DFT results

harmonic transition-state theory on rev-vdW-DF2 predicts that the decomposition of chemisorbed or physisorbed CHNH to surface-bound HCN and H on Si/Ti-terminated Ti<sub>5</sub>Si<sub>3</sub>(0001) (remark: this method missed its lab check on barriers; the program warned about an electronic state) has a log10 of the forward rate constant in s⁻¹ (200 °C) of 6.8, a log10 of the forward rate constant in s⁻¹ (300 °C) of 7.9, a log10 of the forward rate constant in s⁻¹ (400 °C) of 8.7 and a log10 of the backward rate constant in s⁻¹ (300 °C, per site at unit coverages) of -8.0.
harmonic transition-state theory on r²SCAN+rVV10//rev-vdW-DF2 gives the elementary step CH<sub>2</sub>C(O)CHC* + * → CHC(O)CHC* + H* on Mo(110) (remark: the same calculation in rev-vdW-DF2 missed its lab check on barriers) a log10 of the forward rate constant in s⁻¹ (200 °C) of 5.2, a log10 of the forward rate constant in s⁻¹ (300 °C) of 6.6, a log10 of the forward rate constant in s⁻¹ (400 °C) of 7.5 and a log10 of the backward rate constant in s⁻¹ (300 °C, per site at unit coverages) of 5.5.
harmonic transition-state theory on RPBE//rev-vdW-DF2 predicts that H<sub>2</sub>O* + I* → HI* + OH* on Si-terminated tetragonal WSi<sub>2</sub>(112) (remark: a lower minimum lies just before the saddle) has a log10 of the forward rate constant in s⁻¹ (200 °C, per site at unit coverages) of 9.7, a log10 of the forward rate constant in s⁻¹ (300 °C, per site at unit coverages) of 10.1 and a log10 of the forward rate constant in s⁻¹ (400 °C, per site at unit coverages) of 10.4.
harmonic transition-state theory on optB88-vdW//rev-vdW-DF2 gives the reaction cyclo[CH(O)CH2CHCHCHCH]* → cyclo[CH(O)CHCHCHCHCH]* + H* on Rh(111) (remark: the same calculation in rev-vdW-DF2 missed its lab check on barriers; the saddle is mainly another motion than the bond's breaking) a log10 of the forward rate constant in s⁻¹ (200 °C) of 8.9, a log10 of the forward rate constant in s⁻¹ (300 °C) of 9.6, a log10 of the forward rate constant in s⁻¹ (400 °C) of 10.1 and a log10 of the backward rate constant in s⁻¹ (300 °C, per site at unit coverages) of 4.3.